Computed values

Calculations on Ba3CdN2O in P4/mmm (on the lattice of Ba3CoN2O) with r²SCAN yield a calculated lowest direct band-gap energy E_dir of 0.362 eV.
Calculations on cubic IrPdSi in #216 with r²SCAN+rVV10 yield a cell volume per atom of 14.7 Å³/atom.
With PET-OMat-S (machine-learned potential), we obtain for AuGeSb in P3m1 (remark: doubtful: it relaxed to a cell whose proportions differ from the given one's by over 8%) a compression modulus of 32 GPa.
With HSE, we obtain for monoclinic Al2TeSSe in #9 (same cell size and shape as Ga2TeSSe) a calculated band gap Eg of 3.35 eV.
Calculations on monoclinic zinc orthotitanate in #12 (same cell size and shape as Zn2HfO4) with HSE06+BSE yield a binding energy E_bind of the lowest momentum-direct exciton of 0.750 eV, an optical gap (lowest bright exciton) of 3.367 eV and a refractive index at 589 nm including excitonic effects of 2.334. Experimentally, unstrained Zn2TiO4 (Fd-3m) has a refractive index of 2.17 (at 589 nm).
With HSEsol, we obtain for triclinic HgI2Br in #1 a calculated band gap Eg of 2.80 eV.
Calculations on chalcopyrite zinc silicon phosphide with PET-MAD-S 1.6 (machine-learned potential) yield a formation energy from the elements of -0.41 eV/atom. When ZnSiP2 (I-42d) is measured, the formation enthalpy is -123.9 kJ/mol, or -0.321 eV/atom.
With r²SCAN, we obtain for tetragonal LaGaSi in #109 a cell volume per atom of 22.4 Å³/atom.
Calculations on ZrTiPt2Si2 in P-4m2 (-2.4% biaxial strain in the (100) plane) with GGA-PBEsol (remark: without LO-TO splitting) yield a highest optical phonon frequency at Γ of 379 cm^-1.
With HSE, we obtain for TlGaSSe in C2/m (-3% uniaxial strain along [100]) a calculated band gap Eg of 0.86 eV.
Calculations on cubic Co3PtN in #221 (+1% (001) biaxial strain) with SevenNet-0 (machine-learned potential) yield a minimum optical phonon frequency ω_min at the Γ point (imaginary modes negative) of 105.8 cm^-1.
Calculations on rhombohedral CdSiCl6 in #148 with r²SCAN yield an electron effective mass m* of 0.51 m₀.